| crystal | symmetry | case | method | result |
|---|---|---|---|---|
| zinc-blende indium phosphide | - | As$_{\mathrm{In}}$, charge +1, spin 1/2, about Td symmetry, nucleus: In with 4 P at 2.56 Å, 4.97 Å from the atom with the most spin, mean of 12 alike | PBEsol on HSE06 geometries | ∫(ρ↑ − ρ↓) dV over the atom's Voronoi cell 0.000 electrons |
| 4H-silicon carbide | P6$_3$mc | Ru$_{\mathrm{i}}$, 4H polytype, charge -1, spin 1/2, about C1 symmetry, nucleus: Si with 4 C at 1.86 to 2.00 Å and 1 Ru at 2.29 Å, 2.29 Å from the atom with the most spin | DD-PBE0 on HSE06 geometries | ∫(ρ↑ − ρ↓) dV over the atom's Voronoi cell 0.005 electrons |
| zinc-blende gallium arsenide | - | Pt$_{\mathrm{Ga}}$, charge -2, spin 1/2, about Cs symmetry, nucleus: As with 1 Pt at 2.42 Å and 3 Ga at 2.43 to 2.44 Å, 2.42 Å from the atom with the most spin | hybrid DFT (HSE06) | ∫(ρ↑ − ρ↓) dV over the atom's Voronoi cell 0.164 electrons; N$_s$↑ − N$_s$↓ in the atom's PAW sphere 0.020 electrons; p-projected spin magnetization within the atom's PAW sphere 0.068 electrons; d contribution to the site's PAW-sphere spin magnetisation 0.001 electrons |
| m-zirconium dioxide | - | Nb$_{\mathrm{Zr}}$-Si$_{\mathrm{Zr}}$ associate, charge -1, spin 1, about C1 symmetry, nucleus: Si with 4 O at 1.65 to 1.69 Å, part of the defect, 3.6 Å from the atom with the most spin | hybrid DFT (HSE06) | ∫(ρ↑ − ρ↓) dV over the atom's Voronoi cell 0.008 electrons; N$_s$↑ − N$_s$↓ in the atom's PAW sphere 0.002 electrons; p-projected spin magnetization within the atom's PAW sphere 0.003 electrons; d contribution to the site's PAW-sphere spin magnetisation 0.001 electrons |